Simulation summary

* GaN, iron–fluorine defect pair (Fe<sub>Ga</sub>–F<sub>i</sub>), charge -1, spin 5/2, about Cs symmetry, nucleus: Fe with 1 F at 1.95 Å and 4 N at 1.98 to 2.06 Å, part of the defect and with the most spin: DD-PBE0 on HSE06 geometries (remark: transition-metal guests' couplings missed their lab check; the orbital term is left out, and may be large) A<sub>iso</sub>(⁵⁷Fe) -16.3 MHz, iron-57 axial hyperfine constant (A∥ − A<sub>iso</sub>)/2 0.11 MHz